First-principles data

Q: What does AFQMC on cohesion (against r2SCAN+rVV10) give for KCdAs [P4/nmm]?
A: The change in cohesive energy on going from DFT to auxiliary-field QMC is -0.22 eV/atom.